Compound, Space group, System, Theory, Remark, Result
zinc monoxide, -, "defect pair of N on the O site and an O monovacancy, charge 0, spin 1/2, about Cs symmetry, nucleus: Zn with 3 O at 1.93 to 1.98 Å, 3.37 Å from the atom with the most spin", DFT-HSE06, this charge is never the stable one, ⁶⁷Zn quadrupolar coupling constant C_Q 40.5 MHz; EFG asymmetry (V_xx − V_yy)/V_zz 0.34; N↑ − N↓ in the atom's Voronoi cell 0.136 electrons; site-projected net spin of s character (PAW sphere) 0.014 electrons; p-orbital spin population in the atom's PAW sphere 0.021 electrons; integrated d spin density inside the atomic PAW sphere 0.005 electrons
indium gallium zinc oxide, #10, "defect pair of Sn on the Ga site and interstitial O, Ga and Zn ordered in rows, charge 0, spin 1/2, about C1 symmetry, nucleus: Zn with 5 O at 1.94 to 2.14 Å, 2.14 Å from the atom with the most spin, mean of 2 alike", DD-PBE0 on HSE06 geometries, "this charge is never the stable one; the sign means little, as η is near 1", ⁶⁷Zn quadrupolar coupling constant C_Q -18.1 MHz